Simulation summary

- zinc-blende BP [F-43m], Ga on B's site: DFT (r2SCAN) dNN(Ga–P) at q = 0 2.17 Å, displacement of Ga from the lattice site in charge state 0 0.02 Å